Calculated properties

Crystal; Symmetry; System; Functional; Result
rhombohedral In₄SeS₂; #166; constrained to the Bi₄SeS₂ lattice; r2SCAN+rVV10; electronic density of states near the Fermi level (within about 0.2 eV) 0.289 states/eV per atom
tetragonal UMn₂Ge₂; #139; +1.2% isotropic strain within the (001) plane; HISS; "electronic density of states near the Fermi level (within about 0.2 eV) 0.249 states/eV per atom; spin polarisation near the Fermi level -10.02 %; maximum site-projected spin moment 4.232 μ_B"
B11 TiAg; -; -; PBEsol; "electronic density of states near the Fermi level (within about 0.2 eV) 0.571 states/eV per atom; Voigt–Reuss–Hill shear modulus 47.07 GPa; E_VRH 125.1 GPa; C11 217.9 GPa; C12 47.71 GPa; C13 100.7 GPa"
tetragonal InBAsSb; #123; -; LDA; "electronic density of states near the Fermi level (within about 0.2 eV) 0.450 states/eV per atom; average band velocity magnitude at E_F 10.20 10⁵ m/s"